DFT results

Calculations on HfZrB2 in Amm2 with DFT-r2SCAN yield a density of states within about 0.4 eV of the Fermi energy of 0.549 states/eV per atom, a highest Γ-point phonon frequency of the simulation cell of 606.0 cm^-1 and an enthalpy of mixing ΔH_mix from the Cmcm end members HfB and ZrB of 4.261 meV/atom.